{"formula": "clean surface of InGaZnO4 in the amorphous phase", "case": "surface Zn atom (bonded to 5 O; 3.0 Å below the adsorbate-free surface's top heavy atom) beside reacted AlEt3 (split into C4H10Al (on O) and C2H5 (on Ga)), adsorption density 0.86 nm⁻²", "xc": "PBEsol ΔSCF on r2SCAN+rVV10 geometries", "remark": "its lab check passed, but had no case like this; one small patch, and a learned potential made the glass; other products may be lower", "Zn 2p3/2 binding energy shift relative to the substrate peak [eV]": 0.15}
{"formula": "hydroxylated wurtzite ZnO(0001), with 5.6 bridging OH per nm²", "case": "surface Zn atom (bonded to 5 O; 1.1 Å below the surface's top heavy atom; one of 6 alike)", "xc": "HSE06 ΔSCF on r2SCAN+rVV10 geometries", "remark": "the slab has an unscreened polarization field; the slab's own field lowers the top's lines by roughly 0.2 eV against the substrate's", "Zn 2p3/2 binding energy shift relative to the substrate peak [eV]": 0.55}